{"formula": "rhombohedral Bi2Sn3P6", "sg": "R3m, rhombohedral", "xc": "r2SCAN+SOC", "E_form [eV atom⁻¹]": 0.13}
{"formula": "cubic WMo2Mn", "sg": "F-43m, cubic", "xc": "PBEsol", "DOS within ~0.2 eV of EF [states/eV per atom]": 0.961, "average Fermi velocity [10⁵ m/s]": 3.214, "shear modulus (VRH average) [GPa]": 123.2, "polycrystalline Young's modulus (Hill) [GPa]": 323.7, "stiffness matrix element C11 [GPa]": 470.1, "stiffness matrix element C12 [GPa]": 199.8}
{"formula": "tetragonal MgZnSn2As4", "sg": "I-4, tetragonal", "xc": "PET-OMat-S (machine-learned potential)", "lowest zone-center optical phonon frequency (negative if imaginary) [cm^-1]": 57.16, "orientation-averaged phonon thermal conductivity at room temperature [W/mK]": 9.015, "κph(300 K) perpendicular to the c axis [W/mK]": 8.853, "lattice thermal conductivity parallel to c (300 K) [W/mK]": 9.337, "isotopically pure lattice thermal conductivity κ_pure at room temperature, averaged over x, y and z [W/mK]": 9.207}
{"formula": "trigonal HfSnO", "sg": "P3m1, trigonal", "xc": "PBEsol", "lowest zone-center optical phonon frequency (negative if imaginary) [cm^-1]": 63.47}